DFT results

Compound & Space group & System & Method & Result \\
\hline
KRhO$_2$ & P$\bar{3}$m1, No. 164 & - & PBEsol & hole eff. mass (directional harmonic avg.) 2.885 m₀; isotropic shear modulus μ (Hill approximation) 57.10 GPa; E$_{VRH}$ 148.2 GPa; elastic stiffness constant C$_{11}$ 234.2 GPa; elastic stiffness constant C$_{12}$ 88.87 GPa \\
ordered In$_{0.4}$Ga$_{0.2}$Al$_{0.4}$N & R3m, No. 160 & -1% uniaxial strain along [1-100] & r2SCAN & cell parameter a 3.254 Å; c lattice constant 40.75 Å; mass density 5.604 g/cm³; average nearest-neighbor distance 1.945 Å; shortest Ga–neighbor distance in the first coordination shell 1.950 Å; longest Ga bond length in the first coordination shell 1.992 Å \\